Computed values

clean (111) surface of Ag, reaction W(CO)6 → W(CO)5* + CO* (dissociative adsorption), lateral cell area of 1.15 nm²
functional: r²SCAN+rVV10
R(W-C) in the transition-state geometry, bond broken: 2.58 Å
lower bound on the imaginary frequency of the transition state: 130 cm^-1